Simulation summary

Compound	Method	Intrinsic activation energy of the surface step, from the adsorbed reactant [eV]
bond-breaking step that turns adsorbed CH3N(CH3)CCH2 into adsorbed CH3N(CH3)CCH plus hydrogen adatom on Al/Ni-terminated NiAl(110)	RPBE//rev-vdW-DF2	0.69